Simulation summary

Compound, Space group, Method, Mean nearest-neighbour (NN) distance of magnesium for a coordination number of 4 [Å]
Cd₄Mg₂SSe₅, "P1, #1", r²SCAN, 2.552